Simulation summary

| Formula | Space group | System | Theory | Remark | Result |
|---|---|---|---|---|---|
| yttrium platinum germanide YPt2Ge2 | I4/mmm | - | LDA (VWN) | - | density of electronic states g(E) within roughly 0.2 eV on either side of the Fermi level 0.535 states/eV per atom |
| intermetallic SrHg2In2 | I4/mmm | - | PBEsol+D3(BJ) | - | density of electronic states g(E) within roughly 0.2 eV on either side of the Fermi level 0.381 states/eV per atom |
| intermetallic CdLaPt2Al2 | P-3m1 | - | DFT (PBEsol) | - | density of electronic states g(E) within roughly 0.2 eV on either side of the Fermi level 0.513 states/eV per atom; GH 40.10 GPa; E_VRH 107.2 GPa; C11 199.7 GPa; C12 96.64 GPa; C13 79.16 GPa |
| Sc4As3Te | Cmmm | - | vdW-DF-C09 | - | density of electronic states g(E) within roughly 0.2 eV on either side of the Fermi level 0.287 states/eV per atom |
| intermetallic Pt2CuAl3 | P-3m1 | - | DFT (PBEsol) | - | density of electronic states g(E) within roughly 0.2 eV on either side of the Fermi level 0.215 states/eV per atom; GH 46.49 GPa; E_VRH 128.1 GPa; C11 273.3 GPa; C12 141.5 GPa; C13 111.3 GPa |
| W2SiC | Imm2 | - | HSE06 hybrid DFT | - | density of electronic states g(E) within roughly 0.2 eV on either side of the Fermi level 0.189 states/eV per atom; Fermi velocity averaged over the Fermi surface 5.453 10⁵ m/s |
| intermetallic Ti2NbSn | Ama2 | in the Ti2VSn lattice | r²SCAN+SOC | doubtful: the average over energy may be far from the value at the Fermi level itself, and can even change the other way | density of electronic states g(E) within roughly 0.2 eV on either side of the Fermi level 1.304 states/eV per atom |
| intermetallic CoCuAl4 | R-3m | - | r2SCAN meta-GGA | - | density of electronic states g(E) within roughly 0.2 eV on either side of the Fermi level 0.462 states/eV per atom; direction-averaged ωp 6.306 eV; in-plane Drude plasma frequency 6.653 eV; c-axis Drude plasma frequency 5.548 eV; orientation-averaged ρλ product 9.543 10⁻¹⁶ Ω m²; basal-plane ρλ 8.809 10⁻¹⁶ Ω m² |
| intermetallic NbRuCuAl | F-43m | - | DFT-LDA | - | density of electronic states g(E) within roughly 0.2 eV on either side of the Fermi level 0.920 states/eV per atom; Fermi velocity averaged over the Fermi surface 2.607 10⁵ m/s |
| CeNi2B2C | I4/mmm | - | PBEsol+SOC | - | density of electronic states g(E) within roughly 0.2 eV on either side of the Fermi level 0.979 states/eV per atom |
| Heusler ScCu2In | Fm-3m | +1% biaxial strain in the (001) plane | HSE06 hybrid DFT | - | density of electronic states g(E) within roughly 0.2 eV on either side of the Fermi level 0.286 states/eV per atom; Fermi velocity averaged over the Fermi surface 7.358 10⁵ m/s; strain-induced change in total energy 1.336 meV/atom; mean in-plane normal stress in the tension-positive convention 1.178 GPa |
| L1₂-ordered Pt3Ag | - | uniaxially strained by +1.6% along [001] | LAK | - | density of electronic states g(E) within roughly 0.2 eV on either side of the Fermi level 0.944 states/eV per atom; Fermi velocity averaged over the Fermi surface 4.052 10⁵ m/s; strain-induced change in total energy 1.039 meV/atom; stress along the uniaxial loading direction (positive for tension) 1.325 GPa |
| intermetallic CoPt4Ni | P4/mmm | - | HISS | - | density of electronic states g(E) within roughly 0.2 eV on either side of the Fermi level 0.315 states/eV per atom; spin polarization P close to the Fermi level -13.77 %; largest single-site spin moment (m_max) 2.506 μ_B |
| intermetallic WTi5 | C2/m | - | DFT (PBEsol) | - | density of electronic states g(E) within roughly 0.2 eV on either side of the Fermi level 1.423 states/eV per atom; GH 47.59 GPa; E_VRH 127.5 GPa; Hill-averaged Poisson ratio 0.340; longitudinal wave velocity of the polycrystalline aggregate 5.225 km s⁻¹; transverse wave speed cT in a polycrystalline solid 2.575 km s⁻¹ |
| intermetallic YAg2Al | Fm-3m | - | optB88-vdW | - | density of electronic states g(E) within roughly 0.2 eV on either side of the Fermi level 0.387 states/eV per atom; Fermi velocity averaged over the Fermi surface 6.616 10⁵ m/s |
| zirconium titanium vanadium nitride ZrTi2VN4 | R3m | - | optB88-vdW | - | density of electronic states g(E) within roughly 0.2 eV on either side of the Fermi level 0.523 states/eV per atom |
| niobium silicide Nb2Si | P63/mmc | in the Hf2Si lattice | rSCAN | - | density of electronic states g(E) within roughly 0.2 eV on either side of the Fermi level 0.881 states/eV per atom |
| intermetallic LaYAuZn | F-43m | - | AM05 | - | density of electronic states g(E) within roughly 0.2 eV on either side of the Fermi level 0.873 states/eV per atom; Fermi velocity averaged over the Fermi surface 4.020 10⁵ m/s |
| intermetallic WCu3 | Pmm2 | - | r²SCAN+D3(BJ)-ATM | - | density of electronic states g(E) within roughly 0.2 eV on either side of the Fermi level 0.525 states/eV per atom; Fermi velocity averaged over the Fermi surface 3.599 10⁵ m/s |
| W2V2CN3 | Pm | - | HSE06 hybrid DFT | - | density of electronic states g(E) within roughly 0.2 eV on either side of the Fermi level 0.205 states/eV per atom |
| barium zirconium niobium oxide Ba2ZrNbO6 | Fm-3m | pressurized to 2 GPa | HSE06 hybrid DFT | - | density of electronic states g(E) within roughly 0.2 eV on either side of the Fermi level 0.191 states/eV per atom |
| intermetallic Zn5Cu4 | I4/mmm | - | HSEsol | - | density of electronic states g(E) within roughly 0.2 eV on either side of the Fermi level 0.179 states/eV per atom |
| Ga3Al2N4P | R3m | +1% isotropic strain within the (10-10) plane | r2SCAN meta-GGA | - | density of electronic states g(E) within roughly 0.2 eV on either side of the Fermi level 0.062 states/eV per atom; strain-induced change in total energy 2.419 meV/atom; mean in-plane normal stress in the tension-positive convention 3.215 GPa |
| intermetallic TiCoIrAl | Pmmm | in the TiCoNiAl lattice | DFT (PBEsol) | - | density of electronic states g(E) within roughly 0.2 eV on either side of the Fermi level 0.653 states/eV per atom; Fermi velocity averaged over the Fermi surface 3.207 10⁵ m/s; spin polarization P close to the Fermi level -2.84 %; largest single-site spin moment (m_max) 0.521 μ_B |